Computed values

solid In(py)Br3 (molecular crystal, orthorhombic, Pbca, Z = 8) was studied in rev-vdW-DF2 (remark: this method missed its lab check on differences between like compounds; the crystal's structure is less sure, from a coarse mesh), where its ΔZPE of sublimation equals -1.7 kJ/mol.
the sublimation Os2(C5HF6N2)2(CO)6(s) → Os2(C5HF6N2)2(CO)6(g) (C5HF6N2 has SMILES FC(F)(F)c1cc(C(F)(F)F)[n-]n1) (crystal of discrete molecules packed in P-421m, 2 f.u. in the primitive cell) was studied in rev-vdW-DF2 (remark: this method missed its lab check on differences between like compounds), where its ΔZPE of sublimation equals -3.6 kJ/mol.
Within rev-vdW-DF2, solid Pr(C5HMe4)3 (C5HMe4 has SMILES Cc1c(C)c(C)[cH-]c1C) (crystal of discrete molecules packed in R-3, 2 f.u. in the primitive cell) (remark: this method missed its lab check on differences between like compounds) is found to have a ΔZPE of sublimation of -3.6 kJ/mol.
Within rev-vdW-DF2, the sublimation Zr2(acac)2(OiPr)6(s) → Zr2(acac)2(OiPr)6(g) (molecular crystal, SG P-1, 1 f.u./primitive cell) (remark: this method missed its lab check on differences between like compounds; the volume may be wrong, to judge by measurements) is found to have a ΔZPE of sublimation of -4.2 kJ/mol.